HfO2 in the tetragonal P42/nmc structure with La replacing 6.25% of the cations and H replacing 3.12% of the anions, fully relaxed, single Hf30La2O62H2 SQS by r2SCAN+rVV10 (remark: the tetragonal cell is distorted, and is tetragonal only on average) -> effective coordination number of H 2.4, average bond length of H 2.076 Å